Simulation summary

With DFT (LDA), we obtain for Fe2Co3PdPt [Cm] (remark: doubtful: it includes the strain energy of another functional's geometry) a ΔHf of 0.04 eV/atom. With BEEF-vdW, we obtain for Zr2FeSi2 [P4/mbm] an electronic DOS in a window of about ±0.2 eV centered on the Fermi energy of 0.581 states/eV per atom. With DFT-r2SCAN, we obtain for YNiSiN (100) [P4/nmm] (5.4 Å thick film) (remark: doubtful) an electronic DOS in a window of about ±0.2 eV centered on the Fermi energy of 0.487 states/eV per atom. With DFT-r2SCAN, we obtain for the (001) surface of Pd3AgZn [C2/m] (21.1 Å film) a surface energy σ of 1.44 J/m^2. With DFT-r2SCAN, we obtain for Cl substituting for S (site 4 of 5) in Cd2Zn5S5Se2 [R3m] (1 in 15) a substitution energy E_sub of 1.12 eV. With DFT-PBEsol, we obtain for Co3Ni4 [I4/mmm] an electronic DOS in a window of about ±0.4 eV centered on the Fermi energy of 1.166 states/eV per atom, a spin polarization near EF of -62.13 % and a highest spin magnetic moment among all atomic sites of 1.715 μB. With MS1, we obtain for a Re_{Cu} center in dicopper oxide (Cu2O) [Pn-3m] (1 of 16 replaced) a theoretical ε(lowest unoccupied) − ε(highest occupied) of 0.142 eV. Calculations on the (11-20) surface of ZnWN2 [P63/mmc] (4.3 Å film) with mBEEF yield a conduction band minimum below the vacuum level of 3.99 eV. Calculations on a V_{S}⁰ center (site 7 of 8) in WTiMo2S8 [P3m1] (36-atom simulation cell, with respect to the elemental phases) with optB88-vdW (remark: doubtful: it includes the strain energy of another functional's geometry) yield an energy of formation of 3.36 eV. With DFT-HSE06, we obtain for In4SeS [Pm] a V/N of 26.0 Å³ per atom. With SG4, we obtain for MgZnGa (110) [C2/m] (11.1 Å thick film) a work function Φ of 4.27 eV. With HLE16, we obtain for CdHg2S3 (010) [Cc] (18.6 Å thick film) an ionization potential (IP) of 7.26 eV. With DFT (LDA), we obtain for CaYS2 [R-3m] an electronic DOS in a window of about ±0.4 eV centered on the Fermi energy of 0.332 states/eV per atom. Calculations on SrYAuSe3 [P21/m] with DFT-PBEsol (remark: without LO-TO splitting) yield a top zone-centre optical mode of 203 cm⁻¹. With DFT-r2SCAN, we obtain for a Pt_{Ag} center in Y3Ag3SnSe8 [R-3m] (1 of 6 replaced) a substitution energy E_sub of 1.07 eV. Calculations on a P_{In}⁰ center (site 3 of 5) in In5AlP3Sb3 [Cm] (36-atom simulation cell, with respect to the elemental phases) with DFT-r2SCAN yield an energy of formation of 2.24 eV.